La–Ce co-doped polar o-phase HfO2 (Pca2_1) with La on 12.5% and Ce on 6.25% of cation sites, compensated by vacancies on 3.12% of O sites, fully relaxed Hf26La4Ce2O62 supercell, one special quasi-random structure by r²SCAN (remark: not checked against measurements; the polar phase is strongly distorted) → theoretical band gap (counting any defect levels) 1.90 eV
wurtzite GaN with Sc on an Ga site paired with a vacant N site at the 180° domain wall on (21-30), IDB* domain wall, kink-to-kink distance 2½ cells, step carried by the kinks already present, charge +1, two-site defect at (0.333, 0.667, 0) and (0.333, 0.667, -0.5) of the nonpolar parent unit cell, planar defect density of 1 per 87 Å² of wall by r2SCAN on r2SCAN+rVV10 geometries (remark: not checked against measurements) → barrier for the same area of wall without the defect 1.135 eV
amorphous In-Ga-Zn oxide (In:Ga:Zn = 2:1:3), O atom (bonded to 3 In; to 4 In without the defect; 3.30 Å from the defect) at interstitial H (charge +1; as a hydroxyl; nearest metals Zn at 2.5 Å, In at 2.7 Å, In at 2.7 Å, In at 2.7 Å and Zn at 2.9 Å) by LAK on r2SCAN geometries (remark: such values missed their lab check; a learned potential made the glass; includes a lasting rearrangement of the glass) → quadrupole coupling C_Q of ¹⁷O 4.47 MHz
a-In2O3, In atom (bonded to 6 O; 2.66 Å from the defect) at interstitial H (charge -1; as a hydroxyl; nearest metals In at 2.6 Å, In at 2.7 Å, In at 2.7 Å, In at 2.8 Å and In at 2.9 Å) by r²SCAN (remark: not checked against measurements; a learned potential made the glass; it may ionize in a larger cell; metals trap two of the electrons, and in HSE06 such forms are almost never as stable as charge +1; without the cell's charged background, about 0.2 eV higher per unit of positive charge; with the core hole its sign may differ) → initial-state In 1s binding-energy shift (relative to its element's mean in the defect-free film) 0.30 eV, initial-state In 1s binding-energy shift (relative to the same atom without the defect) 0.26 eV
Zr3Al (Pm-3m), Zr excess of 0.2 at.% by RPBE + dilute-defect thermodynamics (remark: the same calculation in r2SCAN missed its lab check on diffusion in compounds; a lower path may exist) → effective activation energy at 300 °C of diffusion by the divacancy, formation plus migration 5.20 eV
AlF3* on Mo(111) by rev-vdW-DF2 → zero-point energy change on adsorption 0.01 eV, net Bader charge on the adsorbate -0.58 e, work function change on adsorption (one adsorbate per 1.2 nm²) 0.39 eV, highest harmonic wavenumber of the adsorbate 589 cm-1
rs-GaN doped with 6.25 cat.% Be and compensated by V_N on 2.08% of the N sites, fully relaxed Ga45Be3N47 supercell, one special quasi-random structure by DFT-LDA (remark: not checked against measurements) → lattice constant a 4.189 Å
amorphous In-Ga-Zn oxide (In:Ga:Zn = 5:1:3), O atom (bonded to 2 In and 1 Zn; 2.81 Å from the defect) at interstitial H (charge +1; as a hydroxyl; nearest metals Zn at 2.4 Å, In at 2.7 Å, In at 2.9 Å, In at 2.9 Å and In at 2.9 Å) by HSE06 on r2SCAN geometries (remark: such values missed their lab check; a learned potential made the glass; includes a lasting rearrangement of the glass) → quadrupole coupling C_Q of ¹⁷O 3.77 MHz
a-AlOF, reaction Al(NMe2)3* → Al vacancy + Al(NMe2)3(g) at a top Al atom (originally bonded to 4 F and 2 O), 1.39 nm² supercell with the surface rebuilt by rev-vdW-DF2//r2SCAN+rVV10 (remark: not checked against measurements; a state may be metastable; one site of one small amorphous model) → desorption energy of the etch product 3.11 eV
gaseous GeH2Br, name: bromogermyl radical by ωB97M-V//ωB97X-D3(BJ) → change in the cation's energy on relaxing from the neutral's geometry -0.97 eV, change in the anion's energy on relaxing from the neutral's geometry -0.78 eV
gas-phase reaction PH2(tBu) + NH3 → PH2(NH2) + isobutane by CCSD(T)//PBE0-D3(BJ) (remark: not checked against measurements) → reaction enthalpy at 298 K 5.3 kJ/mol
3-layer WS2 slab with the stacking sequence AbA-CaC-AbA, site order bottom to top, uppercase = anion, symmetric double-gate doping, Tel = 300 K, fixed ions by r2SCAN+rVV10 (remark: not checked against measurements) → share of the carriers on layer 1 from the bottom with 3×10¹³ holes per cm² 0.26, share of the carriers on layer 2 from the bottom with 3×10¹³ holes per cm² 0.47, share of the carriers on layer 3 from the bottom with 3×10¹³ holes per cm² 0.26, share of the carriers on layer 1 from the bottom with 1×10¹³ holes per cm² 0.24, share of the carriers on layer 2 from the bottom with 1×10¹³ holes per cm² 0.52, share of the carriers on layer 3 from the bottom with 1×10¹³ holes per cm² 0.24
neutral Ar atom interacting with a neutral Au atom in vacuum, lowest state found, φ defined by V(r) = (Z_1Z_2e²/4πε_0r)φ(r) by scalar-relativistic r2SCAN (remark: not checked against measurements) → screening function (0.3 Å apart) 0.121, screening function (0.35 Å apart) 0.0947, screening function (0.4 Å apart) 0.0750, screening function (0.45 Å apart) 0.0597, screening function (0.5 Å apart) 0.0481, screening function (0.6 Å apart) 0.0325
a-InGaZnO4 (cooling rate 270 K/ps), Ga atom (bonded to 5 O; 3.33 Å from the defect) at an O vacancy holding one H (charge -1; as H on metal; the missing O was bonded to 2 In and 2 Ga; nearest metals Ga at 2.1 Å, In at 2.4 Å, Ga at 2.4 Å, In at 2.8 Å and In at 3.2 Å) by r²SCAN (remark: not checked against measurements; a learned potential made the glass; it may ionize in a larger cell; metals trap two of the electrons, and in HSE06 such forms are almost never as stable as charge +1; includes a lasting rearrangement of the glass; without the cell's charged background, about 0.2 eV higher per unit of positive charge; with the core hole its sign may differ) → initial-state Ga 1s binding-energy shift (relative to its element's mean in the defect-free film) -0.20 eV, initial-state Ga 1s binding-energy shift (relative to the same atom without the defect) -0.35 eV
HF attack on a GeF3-OSiH3 cluster representing oxidized SiGe with Ge–O bond rupture in aqueous medium, 3 additional explicit H₂O, etchant at 1 mol L⁻¹, alternative pathway (associative) rather than the lowest found by r2SCAN-D4/SMD//B3LYP-D4 (remark: this method missed its lab check; rough, as a constrained structure stands in for a saddle) → Gibbs energy barrier at 25 °C (largest rise from the reactants or any minimum reached first) 42.1 kJ/mol
Si (Fd-3m), As replacing Si at the coherent twin interface with (111) twin plane, net charge 0, dopant plus its carrier, as at high doping levels by r2SCAN (VASP) → relaxation volume (far from the fault) 0.1 Å³
wurtzite ZnO with Mg on 25% of the cation sites, with the dopants filling whole columns along c, stress-free, Zn36Mg12O48 cell, single domain by r2SCAN+rVV10 (remark: not checked against measurements) → elastic constant C11 209 GPa, elastic constant C12 126 GPa, elastic constant C13 112 GPa, elastic constant C33 205 GPa, elastic constant C44 41 GPa
a-Si2N2O surface with 1.7 NH2 nm⁻², 3.4 OH nm⁻² and 3.4 NH nm⁻², reaction O-H* + GeCl4 → O-GeCl3* + HCl, 1.18 nm² of surface per supercell by r2SCAN+rVV10 (remark: not checked against measurements; its edge-sharing tetrahedra may be unusually reactive; one patch of a glass that a learned potential made; the adsorbed by-product has given its proton to another atom; the slab has a lower form) → reaction energy (from the separated reactants to the adsorbed products) -0.56 eV, desorption energy of the gaseous product 0.45 eV
TiO2 (amorphous), one H2O molecule, at one supercell's bottleneck, with a closest H–O contact of 1.59 Å and its centre 2.04 Å from the nearest atom of the empty host by transition-state theory on r2SCAN+rVV10 (remark: not checked against measurements; a learned potential made the glass; may hold only below about 10^1 Pa; for the intact gas, which may also react with the glass; the gas only turns or shifts at the saddle; a lower path may be missing; uncertain by an order of magnitude or more; a real film may be far more permeable) → log10 of the permeability in mol/(m s Pa) (that cell's, dilute gas, 25 °C) -41.2
β-Si3N4(0001) surface with OH and NH densities of 6.0 and 6.0 nm⁻², respectively, reaction O-H* + Hf(NMe2)4 → O-Hf(NMe2)3* + HNMe2 (Hf(NMe2)4 = tetrakis(dimethylamido)hafnium) at a full inhibitor layer of (dimethylamino)trimethylsilane (bound by SiMe3(NMe2) + H* → SiC3H9* + C2H7N; 2.0 per nm²), 1.50 nm² supercell, gas pressure 10 Pa by transition-state theory on HSE06-D3(BJ)//r2SCAN+rVV10 (remark: not checked against measurements; from a constrained structure, not a true saddle; the slab has a lower form; with estimated vibrations) → log10 of the net rate per site in s⁻¹, ignoring competing reactions (150 °C) -12.0, log10 of the net rate per site in s⁻¹, ignoring competing reactions (250 °C) -10.2, log10 of the net rate per site in s⁻¹, ignoring competing reactions (350 °C) -9.0
h-BN-like bulk Al0.75Sc0.25N (layers kept flat) with 12.5% of the cations replaced by Ca and 4.17% of the N atoms removed for charge compensation, fully relaxed Al30Sc12Ca6N46 supercell, one special quasi-random structure by HSE06 on r2SCAN+rVV10 geometries (remark: not checked against measurements; an electronic state is unsure) → highest filled level relative to the wurtzite phase's (aligned at the anions) 0.80 eV, lowest empty level relative to the wurtzite phase's (aligned at the anions) -0.73 eV
Al6Re (Cmcm), Re monovacancy (VRe) by RPBE (remark: the same calculation in r2SCAN missed its lab check on diffusion in compounds; a lower path may exist; may not be converged with the cell's size) → migration barrier (along a) 4.00 eV, activation energy of diffusion, formation plus migration (along a, stoichiometric crystal at 300 °C) 5.06 eV, migration barrier (along b) 4.00 eV, activation energy of diffusion, formation plus migration (along b, stoichiometric crystal at 300 °C) 5.06 eV, migration barrier (along c) 4.15 eV, activation energy of diffusion, formation plus migration (along c, stoichiometric crystal at 300 °C) 5.21 eV
gaseous Hf(NEtMe), name: (ethylmethylamido)hafnium by ωB97M-V without VV10//ωB97X-D3(BJ) → dipole moment 1.18 D
single Au adatom on clean α-Al2O3(0001) by HSE06//r2SCAN+rVV10 (remark: the same calculation in r2SCAN+rVV10 missed its lab check on barriers) → hopping diffusion barrier in the easiest direction 0.251 eV